{"formula": "Ti substituting for Ni at the Σ5 (310)[001] symmetric tilt grain boundary in NiAl with the CsCl structure", "case": "solute on the most highly compressed Ni site, 0.78 nm² of boundary per solute atom", "xc": "DFT-r2SCAN", "remark": "not checked against measurements", "segregation energy relative to a substitutional site in bulk NiAl (negative = favorable segregation) [eV]": -0.29}